Computed values

r2SCAN+U run on IrV₃O₉ (space group C2/c) finished: avg. Bader vol. (Ir) = 12.5 Å3, avg. Bader vol. (V) = 7.9 Å3, avg. Bader vol. (O) = 16.9 Å3